DFT results

We ran DD-RSH-CAM with spin-orbit coupling on ZnBe2Si3N6 (C2) and found that its calculated VBM–CBM gap is 5.47 eV.
When Co3C2 (Immm) is calculated with DFT (r2SCAN), the density is 6.91 g/cm3, the energy relative to competing phases is 421 meV/atom, the atomization energy per atom is 5.46 eV per atom and the density of states at the Fermi level is 0.29 per eV per atom.